Calculations on La3InO (Pm-3m, no. 221) (in the unit cell of Gd3InO) with HSE06 hybrid DFT yield an electronic DOS in a window of about ±0.2 eV centered on the Fermi energy of 0.311 states/eV per atom.

Calculations on Mg2Y6N (Fm-3m, no. 225) with r2SCAN meta-GGA yield an electronic DOS in a window of about ±0.2 eV centered on the Fermi energy of 0.786 states/eV per atom.

With rMS-RPBEl, we obtain for MoReS4 (P-6m2, no. 187) an electronic DOS in a window of about ±0.2 eV centered on the Fermi energy of 0.519 states/eV per atom, a spin polarisation near the Fermi level of 21.56 % and a largest atomic spin magnetic moment of 0.409 μB.

With LDA (VWN), we obtain for RuPt6Ni (P4/mmm, no. 123) an electronic DOS in a window of about ±0.2 eV centered on the Fermi energy of 1.712 states/eV per atom, a spin polarisation near the Fermi level of -4.46 % and a largest atomic spin magnetic moment of 0.238 μB.